| Crystal | Space group | Method | Result |
|---|---|---|---|
| SrCaS6 | C2 | r²SCAN | me* along b 0.66 m_0; effective mass mn* for electrons 11° away from the a axis 1.0 m_0; effective electron mass at 11° to the ab-plane normal 2.1 m_0 |
| CsHgRuCl6 | P312 | r2SCAN+rVV10 | in-plane electron effective mass m*ab 3.7 m_0 |
| Cs4CuSb2Cl12 | C2/m | r2SCAN+rVV10 | me* along b 0.67 m_0; electron effective mass me* at 8° to [101] 2.0 m_0; electron effective mass me* at 8° to [10−1] 11 m_0 |
| WMoTe2Se2 | P3m1 | r2SCAN+rVV10 | in-plane electron effective mass m*ab 0.60 m_0; electron effective mass me* along the c direction 0.70 m_0 |
| PbCd(CO3)2 | R-3 | r²SCAN | in-plane electron effective mass m*ab 0.50 m_0; electron effective mass me* along the c direction 1.4 m_0 |
| Ce3WN6 | Cmc21 | r²SCAN | electron effective mass me* along the c direction 50 m_0 |
| Nd2Te4O11 | C2/c | r²SCAN | effective mass mn* for electrons 14° away from the c axis 1.0 m_0; me* along b 3.3 m_0; me* (14° from a*) 3.9 m_0 |
| SrAlSiH | P3m1 | r²SCAN | in-plane electron effective mass m*ab 0.25 m_0; electron effective mass me* along the c direction 1.6 m_0 |
| Rb2SeO4 | Pnma | r²SCAN | electron mass parallel to the a-axis 0.54 m_0; me* along b 0.55 m_0; electron effective mass me* along the c direction 0.56 m_0 |
| AgPuH2Cl8 | P-1 | r2SCAN+rVV10 | electron effective mass me* at 24° to [10−1] 7.3 m_0; electron effective mass me* at 16° to [101] 9.0 m_0 |
| Mg6NiFeO8 | Pmmm | r2SCAN+U | me* along b 1.9 m_0; electron mass parallel to the a-axis 2.0 m_0; electron effective mass me* along the c direction 6.9 m_0 |
| C10H7BrClNO | P-1 | r2SCAN+rVV10 | effective mass of electrons at an angle of 13° to the crystallographic b axis 5.6 m_0; me* (23° from a*) 7.7 m_0; effective electron mass at 15° to the ab-plane normal 11 m_0 |
| niobium pentabromide (NbBr5) | P-1 | r2SCAN+rVV10 | effective electron mass at 11° to the ab-plane normal 2.7 m_0; effective mass mn* for electrons 7° away from the a axis 6.7 m_0; electron effective mass me* at 27° to [110] 14 m_0 |
| Rb3Li2PdF9 | P-3m1 | r²SCAN | in-plane electron effective mass m*ab 4.2 m_0; electron effective mass me* along the c direction 37 m_0 |
| K2NaUSe4 | P2/m | r2SCAN+rVV10 | me* along b 3.3 m_0; me* (9° from a*) 35 m_0 |
| KY2MnO5 | Immm | r2SCAN+U | electron mass parallel to the a-axis 0.42 m_0; electron effective mass me* along the c direction 2.4 m_0; me* along b 7.9 m_0 |
| KLu5S8 | C2/m | r2SCAN+rVV10 | me* along b 0.26 m_0; effective electron mass at 31° to the ab-plane normal 1.1 m_0; electron effective mass me* at 9° to [10−1] 1.8 m_0 |
| RbYHgTe3 | Cmcm | r2SCAN+rVV10 | electron mass parallel to the a-axis 0.20 m_0; electron effective mass me* along the c direction 0.36 m_0; me* along b 0.51 m_0 |
| NaCaScCl6 | P-31c | r2SCAN+rVV10 | in-plane electron effective mass m*ab 7.5 m_0 |
| K3Y3MnS8 | R-3m | r2SCAN+rVV10 | in-plane electron effective mass m*ab 1.0 m_0; electron effective mass me* along the c direction 3.0 m_0 |
| Li2C2O2N8·4H2O | P-1 | r2SCAN+rVV10 | effective mass mn* for electrons 3° away from the a axis 2.4 m_0; electron effective mass me* at 25° to [110] 8.2 m_0; effective electron mass at 9° to the ab-plane normal 30 m_0 |
| Ca2CdSnBr8 | P2/m | r2SCAN+rVV10 | electron effective mass me* at 14° to [10−1] 0.79 m_0; me* along b 1.4 m_0; electron effective mass me* at 17° to [101] 4.4 m_0 |
| BiSbTe3 | P21/m | r2SCAN+rVV10 | me* along b 0.10 m_0; conduction-band effective mass normal to the (001) plane 0.19 m_0; electron mass parallel to the a-axis 0.74 m_0 |
| K4SnBr6 | R-3c | r2SCAN+rVV10 | in-plane electron effective mass m*ab 5.9 m_0; electron effective mass me* along the c direction 1.9 m_0 |